First-principles data

## LiCuH2 (space group #122)
DFT (LDA) results
remark: doubtful: it includes the strain energy of another functional's geometry
energy of formation: -0.29 eV/atom

## Ge7S2Se5 (space group #12)
DFT-PBEsol results
energy of formation: -0.26 eV/atom

## TiTaW2Mo4 (space group #166)
SevenNet-0 (machine-learned potential) results
energy of formation: -0.25 eV/atom

## ordered Al0.5Ga0.5P0.5As0.5 (space group #8)
PBEsol+D3(BJ) results
remark: doubtful: it includes the strain energy of another functional's geometry
energy of formation: -0.36 eV/atom

## B4N3P (space group #187)
DFT (LDA) results
energy of formation: -0.47 eV/atom

## Hf4SiC (space group #74)
PET-OMAD-S (machine-learned potential) results
energy of formation: -0.38 eV/atom

## TiMoCoAl (space group #47)
DFT-r2SCAN results
remark: doubtful: it includes the strain energy of another functional's geometry
energy of formation: -0.21 eV/atom

## RuNbO4 (space group #14)
DFT-r2SCAN results
energy of formation: -2.08 eV/atom

## V4Al2CO (space group #164)
SCAN results
remark: doubtful: it includes the strain energy of another functional's geometry
energy of formation: -0.86 eV/atom

## InGa2As2Sb (space group #44)
DFT (LDA) results
energy of formation: -0.20 eV/atom

## In2Sb2S3Te3 (space group Cm)
LAK results
remark: doubtful: it includes the strain energy of another functional's geometry
energy of formation: -0.31 eV/atom

## ordered In0.75Ga0.25Se (space group #156)
r2SCAN+D3(BJ) results
remark: doubtful: it includes the strain energy of another functional's geometry
energy of formation: -0.64 eV/atom